Computed values

Within ωB97M-V/SMD//B3LYP-D4 with no outer waters, aqueous [Ni(C7H3NO4)(H2O)3] (octahedral, triplet, ligand bound by 2 carboxyl O and 1 ring N; ligand, in any protonation state: dipicolinate) is found to have a Ni–N(ring) Wiberg bond index of 0.24, a minimum Wiberg bond order between Ni and a carboxyl O of the ligand of 0.16, a highest WBI among the bonds from Ni to the ligand's carboxyl O atoms of 0.17, a Ni–Ow Wiberg bond index (min) of 0.15 and a maximum Ni–OH₂ Wiberg bond index of 0.16.